First-principles data

* CaCoSb2 (P4/nmm): DFT-HSE06 (remark: doubtful: it includes the strain energy of another functional's geometry) E_f -0.50 eV per atom
* Y2PtZn (P4/mmm): DFT-PBEsol E_f -0.78 eV per atom
* Zr3Nb2Pt (Cmmm): SG4 (remark: doubtful: it includes the strain energy of another functional's geometry) E_f -0.29 eV per atom
* Ti5Ir6Al (Immm): vdW-DF3-opt2 E_f -0.92 eV per atom
* TaMo3Se6Te2 (P3m1): mBEEF (remark: doubtful: it includes the strain energy of another functional's geometry) E_f -0.51 eV per atom
* Ca3SrNb2O9 (P-3m1): DFT-PBEsol E_f -2.86 eV per atom
* La2Pd2ZnCd (P-3m1): r2SCAN+rVV10 E_f -0.63 eV per atom
* HgInPTe (R3m): PET-OMat-S (machine-learned potential) E_f -0.14 eV per atom
* Y2TeO6 (I-42m): DFT-HSE06 E_f -2.45 eV per atom
* Ba3CaS4 (P4/mmm): DFT-HSE06 E_f -2.24 eV per atom
* Ac2OH4 (R-3m): DFT-PBEsol E_f -1.21 eV per atom
* Hf5MoRu4 (P4/mmm): SevenNet-l3i5 (machine-learned potential) E_f -0.68 eV per atom